Within r²SCAN, a (113)-oriented NbPd6Cd surface (P4/mmm) is found to have a work function φ of 4.64 eV.
In2Ir2O7 (Fd-3m) was studied in r²SCAN+rVV10, where its E_form equals -1.37 eV atom⁻¹.
Within r²SCAN, Os2Ge3 (P-4c2) is found to have a magnetic moment per atom of 0.00 μB/atom.
Within r²SCANh, Ga2MoO6 (P42/mnm) is found to have a magnetic moment per atom of 0.00 μB/atom.
Within the study of a defect in HSE06 (with r²SCAN+rVV10's lattice and size correction), the point defect Ni(i) in ZnTe (P6422) is found to have a HSE06 donor ionization energy of 0.45 eV and an ionisation energy of the defect's deepest level with respect to the nearer band edge (HSE06) of 0.45 eV.
Y5Ru2O12 (C2/m) was studied in r²SCAN, with HSE06's ε∞, where its εs equals 15.0.
A (102)-oriented surface of kusachiite (Bi2CuO4) was studied in r²SCAN, where its surface energy γ equals 0.63 J/m2.
Ni3Se8 (R-3) was studied in r²SCAN, where its density equals 6.30 g cm⁻³, its energy above the convex hull of competing phases equals 31 meV/atom, its energy of cohesion equals 3.34 eV atom⁻¹ and its density of states at the Fermi energy equals 0.38 per eV per atom.
The point defect Be(i) in Hf5CN4 (R-3m) was studied in r²SCAN, where its binding energy of a single interstitial Be atom equals -4.47 eV, its volume change on inserting one Be atom equals 7.7 Å^3 and its M_tot(host cell + one Be atom) − M_tot(host cell) equals 0.00 Bohr magnetons.
Within r²SCAN, the (001) surface of ThNi5Si3 (Pnma) (no spin) is found to have a work function φ of 4.08 eV.
The neutral point defect V(Se) in Li2SnSe3 (Cc) (Se-rich growth conditions) was studied in r²SCAN+rVV10, where its defect formation enthalpy ΔHf equals 1.35 eV.
Within GGA-PBEsol, SrMg2Ag4 (I4/mmm) is found to have a compression modulus of 61 GPa.
Within r²SCAN+rVV10, a (112)-oriented BaLa2MgO5 surface (I4/mcm) (remark: about 1.0 eV less on a face of like energy) is found to have a depth of the valence band maximum below the vacuum level in semilocal DFT of 4.85 eV and a semi-local DFT electron affinity (EA) of 0.92 eV.
Sc7Pt2S2 (Imm2) was studied in r²SCAN, where its E_form equals -1.31 eV atom⁻¹.
Within r²SCAN, Mo26Ge (Im-3m) (no spin) is found to have a density of 10.14 g cm⁻³, an energy of cohesion of 5.57 eV atom⁻¹ and a density of states at the Fermi energy of 0.515 per eV per atom.
CaGe(BO3)2 (R-3) was studied in r²SCAN, where its shear modulus G equals 75 GPa and its E equals 192 GPa.
LaPdCu (P-6m2) was studied in r²SCAN, where its computed Eg equals 0.00 eV.
a (211)-oriented cubic RuO4 surface was studied in r²SCAN, where its surface energy γ equals 0.07 J/m2.
a (101)-oriented Ag16Mg7SnGe8O32 surface (I-4) was studied in r²SCAN, where its surface energy γ equals 0.67 J/m2.
LiNdTiO4 (P4/nmm) was studied in r²SCAN, where its high-frequency dielectric constant ε∞ (r2SCAN) equals 4.51.
a (001)-oriented Zn17CrW18N36 surface (C2/m) was studied in r²SCAN, where its surface energy γ equals 1.82 J/m2.
Cs3Hg2MnCl9 (P-3m1) was studied in HSE06+D3, where its cell volume per atom equals 28.1 Å³ per atom.
Within r²SCAN, a (101)-oriented TaWB surface (Cmcm) is found to have a surface energy γ of 2.97 J/m2.
Y5CuSe4 (C2/m) was studied in r²SCAN, where its E_form equals -1.69 eV atom⁻¹.
Within RPBE, a (410)-oriented TmRh4Ge2 surface (Pnma) is found to have an E_ads(H) from RPBE of -0.91 eV, a RPBE adsorption energy of CO of -2.059 eV and a relative adsorption energy Ead(H) − Ead(CO) at the RPBE level of 1.15 eV.
Within HSE, CsLiZn3O4 (Cm) is found to have a cell volume per atom of 13.3 Å³ per atom.
Within RPBE, the (001) surface of DyTiSi (P4/nmm) is found to have an E_ads(N) from RPBE of -0.94 eV.
a (101)-oriented YTi2Ir2 surface (I4/mmm) was studied in r²SCAN, where its surface energy γ equals 1.87 J/m2.
Within r²SCAN, ordered Ga1.5Al0.5O3 (R-3) is found to have a compression modulus of 240 GPa.
Li2Fe(SO4)2 (P21/c) was studied in r²SCAN+U, where its cell volume per atom equals 11.8 Å³ per atom.
Within r²SCAN, a (110)-oriented ordered AlSb0.5P0.5 surface (I-42d) is found to have a surface energy γ of 0.79 J/m2.
Within r²SCAN, a (010)-oriented K8Ag8YBi7Cl40 surface (P-1) is found to have a surface energy γ of 0.19 J/m2.